{"formula": "B2 W0.5Mo0.5", "sg": "No. 221", "xc": "DFT (r2SCAN)", "electronic DOS in a window of about ±0.2 eV centered on the Fermi energy [states/eV per atom]": 0.469, "Fermi velocity averaged over the Fermi surface [10⁵ m/s]": 6.532}
{"formula": "GaAl5As6", "sg": "No. 25", "case": "+1% uniaxial strain along [010]", "xc": "GFN1-xTB (tight binding)", "mean atomic volume [Å3/atom]": 22}
{"formula": "NiMn6SnO12", "sg": "No. 8", "xc": "DFT (r2SCAN)", "net magnetic moment μ [μ_B/atom]": 1.1}
{"formula": "MgSnSiO5", "sg": "No. 38", "xc": "hybrid DFT (HSE06)", "computed Eg^dir [eV]": 4.346}
{"formula": "Cd3HgS4", "sg": "P3m1", "case": "+1% uniaxial strain along [11-20]", "xc": "DFT-PBEsol", "hole effective mass (harmonic mean over directions) [m_e]": 0.212, "E_strained − E_unstrained [meV/atom]": 0.329, "uniaxial stress σ (positive in tension) [GPa]": 0.483}
{"formula": "ScAuGe", "sg": "P4222", "xc": "DFT-PBE", "ρ_calc [g/cm^3]": 7.905, "average distance from each atom to its closest neighbor [Å]": 2.775, "lattice parameter a [Å]": 6.433, "c-axis length [Å]": 6.386}
{"formula": "LiInSi2O6", "sg": "No. 25", "xc": "MACE-MPA-0 (machine-learned potential)", "heat of formation [eV/atom]": -2.3}
{"formula": "Zn5S4Se", "sg": "R3m", "xc": "DFT-PBE", "heat of formation [eV/atom]": -0.8}
{"formula": "Sr2ZrRuO6", "sg": "No. 123", "case": "started as P4mm", "xc": "DFT (r2SCAN)", "remark": "doubtful: it includes the strain energy of another functional's geometry", "heat of formation [eV/atom]": -2.8}
{"formula": "Co2PdPtNi2", "sg": "No. 156", "case": "-1.6% uniaxial strain along [0001]", "xc": "DFT-PBEsol", "electronic DOS in a window of about ±0.2 eV centered on the Fermi energy [states/eV per atom]": 1.184, "spin polarisation near the Fermi level [%]": -71.24, "largest on-site spin moment [μB]": 1.854, "E_strained − E_unstrained [meV/atom]": 3.369, "uniaxial stress σ (positive in tension) [GPa]": -5.527}
{"formula": "EuSrAl2O5", "sg": "No. 123", "xc": "PBE+U", "largest on-site spin moment [μB]": 6.660}
{"formula": "germanium(IV) selenide (GeSe2)", "sg": "No. 164", "xc": "PBE+D3(BJ)", "lowest Γ-point phonon frequency excluding acoustic modes (imaginary reported as negative) [cm⁻¹]": 112.8}